First-principles data

At the ωB97M-V/SMD//B3LYP-D4 with 12 explicit outer waters level, the complexation equilibrium [Hg(NH<sub>3</sub>)<sub>4</sub>]²⁺ + NH<sub>3</sub> ⇄ [Hg(NH<sub>3</sub>)<sub>5</sub>]²⁺ in water (remark: this method missed its lab check; the method's mean absolute error on like measurements is 1.8 log units) shows a log10 of the binding constant at 25 °C of -0.2 and a standard Gibbs energy of reaction at 25 °C of 1.0 kJ/mol.
According to rev-vdW-DF2, Al in place of one Mo atom 4.1 Å below the Si-terminated Mo3Si(110) surface has a height of Al above the clean surface's top atoms of -4.08 Å, a displacement of Al from the lattice site of 0.02 Å, a distance from Al to the nearest Mo of 2.46 Å, a distance from Al to the nearest Si of 2.70 Å, a Bader charge of Al of 1.63 e and a largest displacement of a host atom of 0.04 Å.
According to HSE06, Tl [Im-3m] (r2SCAN structure) (remark: the lattice has imaginary phonons at 295 K in one or more functionals) has a mean Fermi velocity of 15.2 ×10⁵ m/s.
According to rev-vdW-DF2, a single rhodium adatom on a bare InP(110) surface (remark: the same calculation in r2SCAN+rVV10 missed its lab check on metal adatoms; it lies within the top layers, so is no ordinary adatom) has an adsorption energy from the free atom (negative if bound) of -4.668 eV.
According to HSE06 + transition-state theory with a kT/h prefactor, a regular C-C bond near the interface of SiO<sub>2</sub> with the (0001) and (000-1) faces of 4H-SiC (model 4) (1.1 Å into the 4H-SiC from interface 1, the Si face, (0001), of 4H-SiC against SiO2, total charge 0, reaction: C-C + NH3 → C-NH2 + H-C) (remark: one path at one site in one model; not checked against measurements) has a log10 of the zero-point-corrected forward rate per second (at 125 °C) of -28.7, a log10 of the zero-point-corrected forward rate per second (at 400 °C) of -11.5, a log10 of the zero-point-corrected reverse rate per second (at 125 °C) of -13.7 and a log10 of the zero-point-corrected reverse rate per second (at 400 °C) of -2.6.
According to one-shot HSE06 on r2SCAN+rVV10 orbitals and geometries, a t-Hf<sub>0.5</sub>Zr<sub>0.5</sub>O<sub>2</sub> (101) slab in vacuum (P42/nmc, 6 cation layers) (indexed on a 3.6 × 3.6 × 5.2 Å cell, Hf and Zr in alternate planes, bare, doped with 1 La for Hf and 1 interstitial H per 45 Å² cell, dopants in the middle layers) (remark: not checked against measurements; the doped film is only metastable; the k-mesh can miss a band edge) has an ionisation energy (face with the higher vacuum level) of 7.88 eV, an ionisation energy (face with the lower vacuum level) of 7.51 eV, an electron affinity (face with the higher vacuum level) of 2.56 eV, an electron affinity (face with the lower vacuum level) of 2.19 eV and a theoretical band gap (counting any surface states) of 5.3 eV.
At the ωB97X-D3(BJ) level, the reactant complex (RC) for the abstraction MoBr<sub>4</sub>(g) + SiH<sub>3</sub>(g) → MoBr<sub>3</sub>(g) + SiH<sub>3</sub>Br(g) (spin multiplicity 4) shows an entropy at 298 K and 1 bar relative to the separated reactants of -151.7 J/(mol K), a Mo-Si distance (additional bond between the two reactants) of 2.72 Å, a Mo-Si Mayer bond order (additional bond between the two reactants) of 0.48, a total Hirshfeld charge on the first reactant's atoms of -0.03 e and a net spin population on the first reactant's atoms of 2.62.
According to r2SCAN+rVV10, the reaction Si-Si + H2O → Si-OH + H-Si of one molecule with one Si-Si bond in SiN:H (Si-rich, amorphous, H content 13 at.%, model Si<sub>52</sub>N<sub>56</sub>H<sub>16</sub>) (at one 2.5 Å bond picked as typical, with the attacked Si bonded to 3 N and 1 Si, and the leaving Si to 3 N and 1 Si at angles of 81°, 109° and 133° to the bond, before the molecule comes) (remark: the glass is a bond-switching model) has a Bader charge of the attacked Si of 2.14 e and a Bader charge of the leaving Si of 2.38 e.